Computed values

At the DFT (PBE) level, Si2N2O (Cmc21) (-0.5% uniaxial strain along [001]) (remark: without LO-TO splitting) shows a highest zone-center phonon frequency of 1041 cm-1.
According to DFT (PBE), defect chalcopyrite cadmium gallium telluride has a lattice constant a of 6.252 Å, a lattice constant c of 12.00 Å, a density of 5.396 g/cm³ and a mean distance to the nearest neighbour of 2.698 Å. When it is measured, a = 6.117 Å (thiogallate type) and the density is 5.77 g/cm³ (defect chalcopyrite).
According to PET-OMat-S (machine-learned potential), Ge2Ga2Te5 (P-3m1, #164) (remark: doubtful: it includes the strain energy of another functional's geometry) has a formation energy of -0.1 eV/atom.
At the DFT (PBEsol) level, Nb2CN (R-3m) (+1.5% biaxial strain in the (10-10) plane) shows a lattice constant a of 3.116 Å, a lattice constant c of 15.56 Å, a density of 7.965 g/cm³, a mean distance to the nearest neighbour of 2.188 Å, a shortest distance from N to its first shell of neighbours of 2.269 Å and a longest distance from N to its first shell of neighbours of 2.293 Å.